Computed values

## Ge1 Pb7 Sn2 (Imm2)
DFT-r2SCAN results
volume: 38.5 Å3/atom

## Fe1 Mn1 Pd2 (P4/mmm)
PET-OMat-S (machine-learned potential) results
remark: not the ground state
volume: 14.4 Å3/atom